DFT results

## ScZrZnAl in P4mm
r²SCAN results
ratio of absorption cross-section to particle volume for a small sphere suspended in water at wavelengths of 400 to 700 nm: 13 μm²/μm³
ratio of absorption cross-section to particle volume for a small sphere suspended in water at wavelengths of 700 to 1350 nm: 3.7 μm²/μm³

## Mg3Ir4Si in I4/mmm
r²SCAN results
calculated Eg^SOC: 0.00 eV

## BiMn2O2(PO4) in Pnma
r2SCAN+U results
conduction-band effective mass along b: 0.53 m0
effective electron mass in the c direction: 1.0 m0
electron mass parallel to the a-axis: 48 m0

## HfCo2Zn intermetallic in Fm-3m
r²SCAN results
5d-projected electron count per Hf site in the occupied bands: 3.5
EF-referenced center of mass of the occupied Hf 5d partial DOS: -2.32 eV
3d-projected electron count per Co site in the occupied bands: 7.9
EF-referenced center of mass of the occupied Co 3d partial DOS: -1.69 eV
3d-projected electron count per Zn site in the occupied bands: 9.9
EF-referenced center of mass of the occupied Zn 3d partial DOS: -6.88 eV

## bismuth monosulfide (BiS) in Pnma
r2SCAN+rVV10 results
V/N: 27.5 Å^3/atom

## calcium iridium nitride (Ca3IrN3) in Cmcm, 193Ir nuclear gamma resonance (NGR) spectrum
r²SCAN results
Ir isomer shift relative to Ir metal: 1.63 mm/s

## lithium aluminum tin oxide (LiAlSnO4) in Imma
r2SCAN shifted to the HSE06 gap results
RI at 589 nm (along a): 1.76
refractive index along the b axis at 589 nm: 1.81
refractive index nc at 589 nm: 1.80

## A-site-ordered perovskite YCu3Mn4O12
r2SCAN+U results
density of states at the Fermi level: 0.14 per eV per atom

## ZnCr2Se2S2 in F-43m
r²SCAN results
pressure coefficient of the band gap dE_g/dP: 2.0 meV/GPa
calculated ∂Eg/∂(ln V): -0.17 eV
log-log slope of magnetic moment versus volume: 0.40
bulk modulus −V(∂P/∂V): 85.0 GPa

## Sr3Cu2O4I2 in I4/mmm
r2SCAN+U+rVV10 results
average Bader charge of Sr: 1.55 e
average Bader charge of Cu: 1.01 e
average Bader charge of O: -1.31 e
average Bader charge of I: -0.73 e

## HfZr2Ir2CuAl3 in Amm2, 193Ir Mössbauer spectrum
r²SCAN results
Ir isomer shift relative to Ir metal: 1.65 mm/s

## barium copper bismuth antimonide (BaCu2BiSb) in P4/nmm
r2SCAN+rVV10 results
ε′(633 nm): 9.7
absorptive part ε2 of the complex permittivity for 633 nm light: 9.8